Computed values

ordered MoS1.5Se0.5 [P3m1] by PBE+D3(BJ) -> computed minimum direct energy gap 1.305 eV
BaPbZr2O6 [Pmm2], -3% biaxial strain in the (001) plane, other dimensions held by HSE06@PBE -> computed minimum direct energy gap 5.166 eV
Ca6N2PSb [P4/mmm] by PBE+D3(BJ) -> computed minimum direct energy gap 0.538 eV
perovskite-type RbNbO3 [Amm2] by r2SCAN meta-GGA -> computed minimum direct energy gap 3.622 eV
Sn2Ge2SSe3 [Pm] by HSE06@PBE -> computed minimum direct energy gap 1.500 eV
ZnMg5O6 [P2/m], -3.6% uniaxial strain parallel to [001] by GGA-PBE -> computed minimum direct energy gap 3.741 eV
B3 ZnO by GW (G0W0 from PBE) -> computed minimum direct energy gap 1.672 eV [observed: band gap 3.27 eV (zinc blende)]
KNbO3 [Pm-3m], -2% biaxial strain in the (001) plane by GGA-PBEsol -> computed minimum direct energy gap 2.182 eV